Crystal & Space group & System & Functional & DFT-RPBE band gap energy Eg [eV] \\
\hline
TaMo7Ge4Si12 & P4/mmm & compare: mixture & RPBE & 0.00 \\
ordered inverse spinel magnesium indium oxide & P4122 & compare: mixture & RPBE & 1.38 \\
SrNi7Al8 & R3m & compare: mixture & RPBE & 0.00 \\
Co3CdN & Pm-3m & compare: elements & RPBE & 0.00 \\